* ordered Ba0.5Sr0.5 [P63/mmc]: WC (remark: doubtful) mean Fermi velocity 2.307 10⁵ m/s